First-principles data

When Ta₄N₅ (I4/m) is calculated with r2SCAN meta-GGA, the modulus of rigidity (G) is 181 GPa and the modulus of elasticity is 455 GPa.